Crystal & Symmetry & System & Functional & Remark & E$_{f}$ [eV/atom] & lab value \\
\hline
Sr$_{2}$SiO$_{4}$ & Fddd, no. 70 & - & mBEEF & - & -3.3 & Sr2SiO4 (phase not stated): formation enthalpy = -2304.5 kJ/mol (298 K) \\
HfTiPt$_{9}$In & I4/mmm, no. 139 & - & LDA & doubtful: it includes the strain energy of another functional's geometry & -0.8 & - \\
Zr2Sn3PtSe6Te6 & Cm & - & rVV10 & - & -0.5 & - \\
CaLa$_{2}$HfO$_{6}$ & P2$_{1}$/c, no. 14 & - & r²SCAN & - & -3.7 & - \\
Ta3NbNi16Al4 & P-43m & - & r²SCAN & - & -0.3 & - \\
Ca$_{2}$Ni$_{3}$CuSi$_{2}$ & P3m1, no. 156 & - & GGA-PBEsol & - & -0.5 & - \\
Rh$_{4}$Ag$_{5}$ & I4/mmm, no. 139 & - & r²SCAN+rVV10 & doubtful: it includes the strain energy of another functional's geometry & 0.3 & - \\
AuBi$_{2}$Sb & R-3m, no. 166 & - & PET-OMAD-S (machine-learned potential) & - & 0.0 & - \\
SrCuSF & P4/nmm, no. 129 & - & GGA-PBEsol & - & -2.1 & - \\
Ir$_{3}$Cu$_{2}$ & R-3m, no. 166 & - & HSE & doubtful: it includes the strain energy of another functional's geometry & 0.1 & - \\
Li$_{2}$CaAg$_{2}$As$_{2}$ & R-3m, no. 166 & - & LDA & doubtful: it includes the strain energy of another functional's geometry & -0.6 & - \\
Fe8GaSn5Ge2 & I4/mmm & - & r²SCAN & - & 0.5 & - \\
Ir$_{3}$Co$_{4}$ & I4/mmm, no. 139 & - & GGA-PBEsol & - & 0.1 & - \\
NiCu$_{5}$Al$_{6}$ & Cmmm, no. 65 & - & HSE & doubtful: it includes the strain energy of another functional's geometry & -0.3 & - \\
Sc4SbS2 & Cmcm & - & r²SCAN & - & -1.6 & - \\
La8Te3S9 & C2 & - & r²SCAN & - & -2.3 & - \\
GaAlPt$_{2}$Ag$_{2}$ & Pm & - & SevenNet-l3i5 (machine-learned potential) & - & -0.4 & - \\
Ir4AlIn2Sn3 & P2/m & - & PBEsol+SOC & doubtful: it includes the strain energy of another functional's geometry & -0.3 & - \\
ZrAu$_{2}$Al$_{2}$ & P4/nmm, no. 129 & - & GGA-PBEsol & - & -0.5 & - \\
ZnAlGaSiAs$_{4}$ & I-4, no. 82 & - & SevenNet-0+D3(BJ) (machine-learned potential) & - & -0.3 & - \\
Fe$_{8}$Ir & I4/mmm, no. 139 & - & r²SCAN & - & -0.1 & - \\
Pb3SSeTe & #12 & - & SevenNet-0 (machine-learned potential) & - & -0.5 & - \\
TiNb$_{3}$Al$_{12}$ & Im-3m, no. 229 & - & MACE-MPA-0 (machine-learned potential) & - & -0.3 & - \\
Ca$_{6}$HfSe$_{5}$S$_{3}$ & Fmm2, no. 42 & - & PET-OMAD-S (machine-learned potential) & - & -2.0 & - \\
Sc2Cu2Sn & P4/mbm & - & r²SCAN & - & -0.5 & - \\
GaTaO$_{4}$ & Pnc2, no. 30 & - & GGA-PBEsol & - & -2.5 & - \\
Hf3In4 & P4/mbm & - & GGA-PBEsol & - & -0.1 & - \\
RhMnSe$_{4}$ & P2/m, no. 10 & - & MS0 & doubtful: it includes the strain energy of another functional's geometry & -0.5 & - \\
Ba$_{2}$SrFe$_{2}$SnO$_{9}$ & P-3m1, no. 164 & - & rMS-RPBEl & doubtful: it includes the strain energy of another functional's geometry & -1.9 & - \\
FeCo$_{4}$Al$_{3}$ & P4/mmm, no. 123 & - & GGA-PBEsol & - & -0.5 & - \\
3R-InSe & - & freestanding sheet, 1 ML & r²SCAN+D3(BJ) & - & -0.6 & - \\
Mg2PtSn & P63/mmc & - & rMS-RPBEl & doubtful: it includes the strain energy of another functional's geometry & -0.6 & - \\